Simulation summary

1. PtNiSi2 (No. 31), (100) surface, 6.9 Å film: DFT-PBEsol work function 4.8 eV
2. hexagonal cadmium(II) telluride, (10-10) surface, 4.0 Å film: HSE06@PBE IP 5.8 eV [measured: CdTe (F-43m): ionisation energy = 5.7 eV]
3. gallium sesquioxide, (100)-oriented film, about 12 Å thick, with Al for the outermost Ga: HSE06@PBE EA 3.8 eV
4. W2S3Se (No. 164), bromine incorporated on the selenium sublattice, 1 in 6: MACE-MPA-0+D3(BJ) (machine-learned potential) substitution energy 0.6 eV